Q: What does DFT-r2SCAN give for a (0001)-oriented surface of PtGaSi (No. 166)?
A: The work function is 4.51 eV.

Task: estimate the DFT-r2SCAN result for a (110)-oriented surface of TiFeSb (No. 216).
Answer: work function 4.12 eV

Task: estimate the DFT-r2SCAN result for a (312)-oriented surface of Sc2Hf2ZrSi3 (No. 63).
Answer: work function 3.65 eV

Task: estimate the DFT-r2SCAN result for the (112) surface of BaAl4 (I4/mmm).
Answer: work function 3.55 eV

Task: estimate the DFT-PBEsol result for a (130)-oriented surface of PdAl3 (No. 63).
Answer: work function 4.45 eV

Q: What does DFT-r2SCAN give for the (102) surface of Ru2NbSn (I4/mmm)?
A: The work function is 4.05 eV.

Q: What does DFT-r2SCAN give for a (01-12)-oriented surface of Mo3N2 (No. 166)?
A: The work function is 4.33 eV.

Q: What does DFT-r2SCAN give for a (100)-oriented surface of Sr2Cu2Al (No. 71)?
A: The work function is 2.18 eV.